Computed values

We ran r2SCAN on Rb2Li3Cl5 (Immm) and found that its effective mass of holes in the b direction is 2.4 m₀.
When RbNaIrCl₆ (P312, No. 149) is calculated with r2SCAN+rVV10, the in-plane (ab) hole effective mass is 7.2 m₀ and the effective mass of holes in the c direction is 17 m₀.
When CaMnF₄ (C2/c, No. 15) is calculated with r2SCAN+U, the hole effective mass at 2° from [101̄] is 3.5 m₀, the effective mass of holes in the b direction is 9.8 m₀ and the hole effective mass at 21° from [101] is 26 m₀.
We ran r2SCAN on Ca₄AcO(BO₃)₃ (Cm, No. 8) and found that its hole effective mass at 13° from [101] is 1.6 m₀, its effective mass of holes in the b direction is 1.8 m₀ and its m* of holes at 27° from the c-axis is 4.9 m₀.
When BaCaAsH (P6₃mc, No. 186) is calculated with r2SCAN+rVV10, the in-plane (ab) hole effective mass is 2.4 m₀ and the effective mass of holes in the c direction is 1.6 m₀.
When Y₂CoF₈ (C2/m, No. 12) is calculated with r2SCAN+U, the m* of holes at 3° from the c-axis is 26 m₀.
When RbLiPdCl₆ (P312, No. 149) is calculated with r2SCAN+rVV10, the in-plane (ab) hole effective mass is 7.6 m₀ and the effective mass of holes in the c direction is 8.7 m₀.
When YbBO₃ (R3̄c, No. 167) is calculated with r2SCAN, the in-plane (ab) hole effective mass is 3.1 m₀ and the effective mass of holes in the c direction is 6.7 m₀.
When ZrF₄ (P4₂/m, No. 84) is calculated with r2SCAN, the in-plane (ab) hole effective mass is 3.1 m₀.
We ran r2SCAN+rVV10 on HgAl₂Te₃S (P1, No. 1) and found that its hole effective mass at 21° from [011] is 0.47 m₀, its mh at 15° to [100] is 1.3 m₀ and its hole effective mass at 11° from [11̄1] is 3.6 m₀.
When GdScCl₆ (C2, No. 5) is calculated with r2SCAN+rVV10, the out-of-plane hole effective mass (⊥ ab) is 0.85 m₀, the hole effective mass along the a axis is 4.5 m₀ and the effective mass of holes in the b direction is 5.4 m₀.
When Rb₂Nd₂ZrSe₆ (C2/m, No. 12) is calculated with r2SCAN+rVV10, the effective mass of holes in the b direction is 0.46 m₀, the hole effective mass along the a axis is 0.56 m₀ and the out-of-plane hole effective mass (⊥ ab) is 11 m₀.
We ran r2SCAN+rVV10 on Ba₂ZnAs₂ (Ibam, No. 72) and found that its effective mass of holes in the c direction is 0.22 m₀, its hole effective mass along the a axis is 1.7 m₀ and its effective mass of holes in the b direction is 3.1 m₀.
When TmOCl (R-3m) is calculated with r2SCAN+rVV10, the in-plane (ab) hole effective mass is 3.3 m₀ and the effective mass of holes in the c direction is 1.7 m₀.
When Rb₃K₂AgF₆ (C2/m, No. 12) is calculated with r2SCAN, the effective mass of holes in the [101̄] direction is 11 m₀.
When Sr₃Ca₃SnS₈ (R3̄m, No. 166) is calculated with r2SCAN+rVV10, the in-plane (ab) hole effective mass is 1.2 m₀ and the effective mass of holes in the c direction is 1.3 m₀.